DFT results

At the r2SCAN+rVV10 level, a freestanding 2H-phase WS2 monolayer with one S atom replaced by W under 4% in-plane biaxial tension (remark: such values missed their lab check) shows a transition level ε(+1/0) measured from the VBM of -0.07 eV, a transition level ε(+1/0) measured down from the CBM of 1.08 eV, a vacuum-referenced (+1/0) charge transition level of -5.76 eV, a transition level ε(0/-1) measured from the VBM of 1.07 eV, a transition level ε(0/-1) measured down from the CBM of -0.06 eV and a vacuum-referenced (0/-1) charge transition level of -4.62 eV. According to r2SCAN+rVV10, the point defect Mg_{Mo} in 2H-molybdenum(IV) sulfide has a magnesium Bader net charge at a total defect charge of 0 of 1.69 e, a magnesium Bader net charge at a total defect charge of -1 of 1.69 e and a magnesium Bader net charge at a total defect charge of -2 of 1.69 e. According to r2SCAN, an In atom (bonded to 5 O at 2.06 to 2.24 Å) in a-InGaZnO (In:Ga:Zn = 3:1:1) (defect-free, quenched sample 1) (remark: such values missed their lab check, which had only other elements; a learned potential made the glass) has a ¹¹⁵In nuclear quadrupole coupling constant (C_Q) of 113 MHz and a quadrupole asymmetry parameter η of 0.59. According to a mean-field microkinetic model on rev-vdW-DF2 (worse than guessing on published processes), thermal ALD of IrSi on Si-terminated IrSi(011) (b < a < c setting) using Ir(CH2CHCH2)3 followed by SiH3CH3 (doses: 10 Pa for 2 s then 100 Pa for 10 s, with 5 s purges) (remark: this model missed its lab check; growth from the precursor alone may be false; the model has no sink for the precursor's carbon, so any that stays limits growth; no growth of IrSi, with solid C favoured; that may be false, as this functional puts deposition too far uphill) has a net Ir GPC at 100 °C of 0.00 atoms/nm², a net Si GPC at 100 °C of 0.00 atoms/nm², a net Ir GPC at 200 °C of 0.053 atoms/nm² and a net Si GPC at 200 °C of 0.087 atoms/nm². At the CCSD(T)//ωB97X-D3(BJ) level, the Mo(CO)⁻ + Br dissociation channel of electron attachment to an isolated MoBr(CO) molecule (remark: not checked against measurements; a ground state's spin is unsure) shows a 0 K thermochemical threshold energy of 3.20 eV. At the ωB97M-V/SMD//B3LYP-D4 with no outer waters level, the aqueous equilibrium [Fe(H2O)6]³⁺ + C3H6NO2⁻ ⇌ [Fe(C3H7NO2)(OH)(H2O)4]²⁺ + H2O (ligand, in any protonation state: L-alaninate) (remark: this method missed its lab check; the method's mean absolute error on like measurements is 8.1 log units) shows a lg K for complex formation at 25 °C of 23.6 and a standard reaction free energy ΔG° at 25 °C of -134.5 kJ mol⁻¹. At the HSE06 on r2SCAN geometries level, an O atom (bonded to 1 In, 1 Ga and 2 Zn; 3.29 Å from the defect) at an O vacancy (charge 0; the missing O was bonded to 1 Ga and 2 Zn; nearest metals Ga at 1.4 Å, Zn at 1.6 Å, Zn at 2.4 Å, Zn at 3.2 Å and In at 3.5 Å) in underdense amorphous InGaZnO4 of density 5.24 g/cm³ (remark: such values missed their lab check; a learned potential made the glass) shows a ¹⁷O quadrupole coupling C_Q (eQV_zz/h) of 1.63 MHz. At the HSE06+rVV10 on r2SCAN+rVV10 geometries level, single Ni atom on free-standing ML 1H-WS2 with one empty S column (remark: not checked against measurements) shows an out-of-plane migration barrier through the layer from the landing site of 3.06 eV. At the r2SCAN+rVV10 level, SiMe3Cl adsorbed on Si(100)-(2×1), with one Cl on each dimer atom (coverage 0.85 per nm², intact) shows a substrate deformation energy E_def,sub of 0.00 eV, an adsorbate preparation energy of 0.00 eV, an adsorbate-surface interaction energy E_int at the adsorbed geometry of -0.30 eV and a nonlocal dispersion contribution to the adsorption energy of -0.22 eV. At the r2SCAN level, Bi2 K1 (space group No. 227) (r2SCAN structure) (remark: without dispersion, so weakly bound layers or chains may lie too far apart) shows a ρ₀λ figure of merit in the constant-mean-free-path approximation of 14.4 ×10⁻¹⁶ Ω m². At the r2SCAN-D4//ωB97X-D3(BJ) level, the gas-phase dissociative electron attachment e⁻ + SiH3(vinyl) → SiH2(vinyl) + H⁻ (remark: not checked against measurements) shows a 0 K thermochemical threshold energy of 2.92 eV. According to HSE06, an In atom (bonded to 5 O at 2.00 to 2.34 Å; 3.4 Å from the defect's centre; 0.6 Å into the amorphous SiO2 from the interface) at an O vacancy (charge +2; 1.3 Å into the amorphous InGaZnO4 from the interface) in a stack of a-SiO2/a-InGaZnO4 stack (remark: one small model of the interface; includes a wider rearrangement of the stack; atoms move off their sites) has an IAO partial charge on In in the ground state of 1.35 e.